Simulation summary

## Hf4O in Fdd2
r2SCAN meta-GGA results
electrons per atom (filled shells, Hf 5d): 2.9
band centre from the Fermi level (filled shells, Hf 5d): -1.86 eV
electrons per atom (filled shells, O 2p): 4.8
band centre from the Fermi level (filled shells, O 2p): -7.64 eV

## SrY4Mg5 in P4/mmm
r2SCAN meta-GGA results
electrons per atom (filled shells, Y 4d): 2.5
band centre from the Fermi level (filled shells, Y 4d): -1.06 eV

## KLaNb6Cl18 in R3
r²SCAN+rVV10 results
electrons per atom (filled shells, K 3p): 6.0
band centre from the valence band top (filled shells, K 3p): -14.25 eV
electrons per atom (filled shells, La 5d): 1.5
electrons per atom (filled shells, La 4f): 0.2
band centre from the valence band top (filled shells, La 4f): -3.32 eV
electrons per atom (filled shells, Nb 4d): 3.8

## BaPtIn4 in Cmcm
r2SCAN meta-GGA results
electrons per atom (filled shells, Ba 5p): 5.9
band centre from the Fermi level (filled shells, Ba 5p): -13.54 eV
electrons per atom (filled shells, Pt 5d): 9.1
band centre from the Fermi level (filled shells, Pt 5d): -3.33 eV
electrons per atom (filled shells, In 5s): 1.3
band centre from the Fermi level (filled shells, In 5s): -5.24 eV

## CdSbS2Cl in Pnma
r2SCAN meta-GGA results
electrons per atom (filled shells, Cd 4d): 10
band centre from the valence band top (filled shells, Cd 4d): -7.74 eV
electrons per atom (filled shells, Sb 5s): 1.9
band centre from the valence band top (filled shells, Sb 5s): -7.84 eV
electrons per atom (filled shells, Sb 5p): 2.3
electrons per atom (filled shells, S 3p): 4.8

## Y5V2O12 in C2/m
r²SCAN+U results
electrons per atom (filled shells, Y 4d): 1.1
band centre from the valence band top (filled shells, Y 4d): -3.14 eV
electrons per atom (filled shells, V 3d): 2.9
band centre from the valence band top (filled shells, V 3d): -4.13 eV
electrons per atom (filled shells, O 2p): 4.9
band centre from the valence band top (filled shells, O 2p): -2.85 eV

## Rb2HgBr3Cl in Immm
r²SCAN+rVV10 results
electrons per atom (filled shells, Rb 4p): 6.0
band centre from the valence band top (filled shells, Rb 4p): -9.80 eV
electrons per atom (filled shells, Hg 5d): 10
band centre from the valence band top (filled shells, Hg 5d): -5.88 eV
electrons per atom (filled shells, Br 4p): 5.7
band centre from the valence band top (filled shells, Br 4p): -1.51 eV

## Hf4MoS in C2/m
r2SCAN meta-GGA results
electrons per atom (filled shells, Hf 5d): 3.0
band centre from the Fermi level (filled shells, Hf 5d): -2.01 eV
electrons per atom (filled shells, Mo 4d): 5.5
band centre from the Fermi level (filled shells, Mo 4d): -1.70 eV
electrons per atom (filled shells, S 3p): 4.4
band centre from the Fermi level (filled shells, S 3p): -6.15 eV

## CaCd2P2 in P-3m1
r2SCAN meta-GGA results
electrons per atom (filled shells, Cd 4d): 10
band centre from the valence band top (filled shells, Cd 4d): -8.88 eV
electrons per atom (filled shells, P 3p): 4.8
band centre from the valence band top (filled shells, P 3p): -2.40 eV

## Sc2HfZr6 in C2/m
r2SCAN meta-GGA results
electrons per atom (filled shells, Sc 3d): 1.8
band centre from the Fermi level (filled shells, Sc 3d): -1.13 eV
electrons per atom (filled shells, Hf 5d): 3.0
band centre from the Fermi level (filled shells, Hf 5d): -1.30 eV
electrons per atom (filled shells, Zr 4d): 3.1
band centre from the Fermi level (filled shells, Zr 4d): -1.34 eV

## AuIn2Te4 in P3m1
r²SCAN+rVV10 results
electrons per atom (filled shells, Au 5d): 9.6
band centre from the Fermi level (filled shells, Au 5d): -4.22 eV
electrons per atom (filled shells, In 5s): 1.1
band centre from the Fermi level (filled shells, In 5s): -6.34 eV
electrons per atom (filled shells, In 5p): 1.8
electrons per atom (filled shells, Te 5s): 1.8

## AgPb2NpS5 in Cmc21
r²SCAN+rVV10 results
electrons per atom (filled shells, Np 5f): 3.9
band centre from the valence band top (filled shells, Np 5f): -1.11 eV
electrons per atom (filled shells, S 3p): 4.5
band centre from the valence band top (filled shells, S 3p): -2.37 eV